Computed values

When an O vacancy with added NH near the interface of SiO2 on the polar faces of 4H-SiC (model 3) (0.8 Å into the amorphous SiO2 from interface 1, the Si face, (0001), of 4H-SiC against SiO2) is calculated with HSE06 (remark: one site in one model; a metastable level; the passivant doesn't stay bonded at the defect; includes a wider rearrangement of the stack; its rebonding leaves an atom further out short of a bond; this method missed its lab check), the E(+2/+1) − EV in terms of the 4H-SiC valence band edge is 0.13 eV.